First-principles data

Calculations on orthorhombic MnPt₃Cu [Cmcm, no. 63] with DFT-PBEsol (remark: not the ground state) yield a N(E) within ~0.2 eV of EF of 0.800 states/eV per atom, a spin polarization P close to the Fermi level of 43.97 %, a Hill shear modulus of 85.05 GPa, a Hill-averaged Young's modulus of 226.5 GPa, a maximum local spin moment of 3.398 μB and a Poisson's ratio from the Hill-averaged bulk and shear moduli of 0.332.